Computed values

Co$_2$Ru$_{10}$Mo$_3$Ta (I4/mmm), 2.5 GPa
functional: GGA-PBEsol
volume per atom: 13 A^3/atom

Pt$_3$Zn$_2$ (R-3m)
functional: GGA-PBEsol
volume per atom: 15 A^3/atom

SnLi$_4$SiS$_6$ (P1), +3% uniaxial strain parallel to [100]
functional: HSE
volume per atom: 21 A^3/atom

Al$_2$Ga$_6$Se$_5$S$_3$ (P3m1), under biaxial strain of +3% in the (0001) plane
functional: rev-vdW-DF2
volume per atom: 25 A^3/atom

Si$_5$CSn$_4$ (R3m), under biaxial strain of +0.5% in the (11-20) plane
functional: GGA-PBEsol
volume per atom: 23 A^3/atom

Ga$_5$ZnRu$_4$ (P4/mmm)
functional: r2SCAN+SOC
volume per atom: 14 A^3/atom

FeMoV$_6$ (Cmmm)
functional: r²SCAN
volume per atom: 13 A^3/atom

CrMo$_5$ (C2/m), +0.5% uniaxial strain parallel to [010]
functional: MACE-MPA-0 (machine-learned potential)
volume per atom: 15 A^3/atom

GaNi$_2$Co (P4/mmm)
functional: LDA
volume per atom: 11 A^3/atom

cubic spinel Ga$_2$ZnO$_4$
functional: PET-OMAD-S (machine-learned potential)
volume per atom: 10 A^3/atom

AlNi$_4$La$_2$Si$_3$ (P-4m2)
functional: GGA-PBEsol
volume per atom: 16 A^3/atom

FeKSe$_2$ (C2/c), under biaxial strain of -0.75% in the (001) plane
functional: r²SCAN
volume per atom: 28 A^3/atom

Pd$_4$Pt$_3$Fe$_4$Mn (Pmmm)
functional: HSE
remark: not the ground state
volume per atom: 15 A^3/atom

Ga$_4$Ni$_5$Mn (P4/mmm)
functional: GGA-PBEsol
volume per atom: 12 A^3/atom

Ga$_4$InP$_4$Sb (Imm2), under biaxial strain of +2% in the (001) plane
functional: GGA-PBEsol
volume per atom: 23 A^3/atom

GeSi$_8$C (R3m), -4.5% uniaxial strain parallel to [11-20]
functional: SevenNet-l3i5 (machine-learned potential)
volume per atom: 18 A^3/atom

Ag2HgGeSSe3 (Cm)
functional: r²SCAN
volume per atom: 26 A^3/atom

CdPbS$_2$ (P4/mmm)
functional: GGA-PBEsol
volume per atom: 23 A^3/atom

NiMnAu$_4$Ge$_2$S$_8$ (Amm2)
functional: PET-OMat-S (machine-learned potential)
volume per atom: 21 A^3/atom

Ru$_3$Mo$_2$W$_3$ (Pm), 10 GPa
functional: GGA-PBEsol
volume per atom: 14 A^3/atom

D022 NbAl3 (I4/mmm)
functional: LAK
volume per atom: 16 A^3/atom

Al$_{11}$Cr$_4$ (P-1), +3.6% uniaxial strain parallel to [100]
functional: GGA-PBEsol
volume per atom: 15 A^3/atom

YbOCl (R-3m)
functional: HSE06+D3
volume per atom: 18 A^3/atom

Sc2Au2Zn3 (C2/m)
functional: GGA-PBEsol
volume per atom: 17 A^3/atom